Within DFT (PBE), HfV3N4 in Pm-3m (remark: doubtful: it includes the strain energy of another functional's geometry) is found to have a ΔH_f of -1.03 eV per atom.